Computed values

Ge2BiSbTe5 in Cm / DFT-r2SCAN / calculated smallest direct gap 0.290 eV